Calculated properties

Q: What does HSE06 give for ordered Sc0.25Ga0.5Al0.25N (space group Cmmm)?
A: The computed min. direct gap is 1.787 eV.